We ran r²SCAN on a free-standing 0.68 nm thick (112) film of NbAs (space group I41md) (6 atomic layers, unlike faces with the top one Nb-terminated, with 3.2 N atoms/nm² adsorbed in an ordered layer on the top face) (remark: magnetic here, unlike the bulk, perhaps spuriously) and found that its adsorption height of N relative to the highest film atom is 1.17 Å and its smallest N adatom–Nb nearest-neighbour separation is 1.89 Å.